Formula  Symmetry  System  Theory  Remark  Result
tetragonal Ca1 Ni1 P2 Pd1  I4̄m2, #119  under uniaxial strain of +3.6% in the [001] direction  r2SCAN  -  lowest Γ-point phonon frequency excluding acoustic modes (imaginary reported as negative) 75.80 cm⁻¹
Si7C  I-42m  at 5 GPa  r2SCAN  -  dilatation ΔV/V -3.857 %
monoclinic Ga1 In2 P3 Y6  C2/m, #12  -0.5% biaxial strain parallel to (010)  r2SCAN  -  lowest Γ-point phonon frequency excluding acoustic modes (imaginary reported as negative) 50.52 cm⁻¹
Li4SrSb2  R-3m  -  PET-MAD-S 1.6 (machine-learned potential)  -  bulk modulus 30 GPa
monoclinic Ag1 Se2 Y1  C2/m, #12  -  GW (G0W0@r2SCAN)  -  calculated band gap 2.87 eV
orthorhombic In6 N1 P5  Pmm2, #25  -  GFN1-xTB (tight binding)  without LO-TO splitting  ω_max(Γ) 405 cm⁻¹
orthorhombic Pd2 W1  Immm, #71  -  PET-MAD-S 1.6 (machine-learned potential)  -  VRH shear modulus G 99.21 GPa; isotropic Young's modulus in the Voigt–Reuss–Hill (VRH) scheme 260.1 GPa; VRH Poisson's ratio 0.311; isotropic aggregate V_P 4.952 km/s; S-wave velocity of the polycrystalline material 2.595 km/s; Debye temperature (elastic) 351.2 K
Mo6CoCu  Pm-3  -  AM05+SOC  doubtful  highest spin moment of any atom 0.554 μB
monoclinic Al3 Ga2 O8  C2/m, #12  -  PBEsol  -  bulk modulus 181 GPa
tetragonal cadmium diarsenide  I4₁22, #98  -  r2SCAN  -  calculated smallest direct gap 1.169 eV
rhombohedral Al1 C1 Nb2  R3m, #160  -  r2SCAN  -  formation enthalpy -0.62 eV per atom
W2CrSe4Te2  P3m1  -3.6% uniaxial strain along [0001]  r2SCAN+rVV10  not the ground state; doubtful  mean transverse strain ε_trans 0.205 %